DFT results

diffusion of the interstitial B along the coincidence interface of Al3Sc(111) with Ta-terminated WC-type TaN(0001) (matched at 1:4 surface cells, rotated by 0°, TaN strained by -1.6% and -1.6%) was studied in r²SCAN (remark: this method missed its lab check; an idealized interface), where its defect formation energy at the boundary minus that of the same defect in bulk Al3Sc equals -0.92 eV.
Within GGA-PBEsol, diffusion of the pair of substitutional Cu and a vacancy on Al sites along the Σ5 (310)[001] symmetric tilt grain boundary in L12 Al3Sc (remark: not checked against measurements) is found to have a defect formation energy at the boundary minus that of the same defect in bulk Al3Sc of -1.69 eV.